Compound & Case & Method & Remark & Energy of the transition state relative to the neutral passivated site alone and a free H atom [eV] \\
\hline
an As dangling bond (backed by two Ga and one Al) near the interface of Al2O3 on As-terminated GaAs(001) & 1.0 Å into the GaAs from interface 2, the lower As-terminated (001) face of GaAs against Al2O3, total charge 0, reaction: among the atoms of As• + HF, a step that breaks As-H and Al-F and forms As-H and Al-F & HSE06 & one path at one site in one model; a more direct path may be much lower; the dangling bond's spin starts on another atom; an end point may not be fully relaxed; more than one step, with one saddle converged; not checked against measurements & -1.01 \\